With DD-RSH-CAM with spin-orbit coupling, we obtain for BaTi2O5 (No. 62) a calculated DD-RSH-CAM minimum direct gap minus fundamental gap of 0.25 eV.
With r²SCAN+rVV10, we obtain for SrCaMgP2 (No. 36) a lattice thermal conductivity along the a axis at 300 K from the Boltzmann transport equation with r2SCAN of 4.48 W/mK, a lattice thermal conductivity along the b axis at 300 K (BTE, r2SCAN) of 2.62 W/mK, a c-axis κ_lat at 300 K from first-principles Boltzmann transport (r²SCAN) of 3.36 W/mK, a thermal-conductivity-weighted median phonon mean free path at 300 K from r2SCAN BTE calculations of 36.3 nm, a r2SCAN-BTE orientationally averaged lattice thermal conductivity at 300 K in the isotopically pure limit of 3.52 W/mK and a four-phonon (4ph) share of scattering among the phonons responsible for heat transport at 300 K from the Peierls–Boltzmann equation in r2SCAN of 4.4 %.
With r2SCAN, we obtain for Ag2ZrTe3 (No. 12) a largest principal value of the r2SCAN BTE lattice thermal conductivity tensor at 300 K of 1.19 W/mK.
With r²SCAN+rVV10, harmonic, we obtain for Tb5GeTe4 (C2/m) (element: Te) an RMS displacement of Te along one axis at 298 K (r2SCAN+rVV10) of 0.0885 Å.
Calculations on SrZrO3 (Pnma) with Boltzmann equation in r²SCAN yield a Wigner coherence term as a fraction of the total lattice thermal conductivity at 300 K (r2SCAN, Boltzmann transport) of 15.52 %, a maximum-to-minimum directional phonon thermal conductivity ratio at 300 K from the r²SCAN functional of 1.06, a lattice thermal conductivity along the least conductive direction at 300 K (r2SCAN) of 3.67 W/mK, a mean relative phonon linewidth at 300 K (r2SCAN) of 3.2 % and a κl,avg (300 K, phonon BTE, r2SCAN) of 3.76 W/mK. Measurements on it find a thermal conductivity of 0.0226 W/(cm K) (ceramic, 298.2 K, 88% dense).
Calculations on Hf2Co(100) (No. 140) with r2SCAN yield a γ_surf of 2.10 J m-2.
With HSE06, we obtain for AgCoF6 (P-1) a calculated bandgap of 1.92 eV.
With PBE0, we obtain for BaSr4O5 (No. 12) a total (electronic + ionic) dielectric constant of 21.8.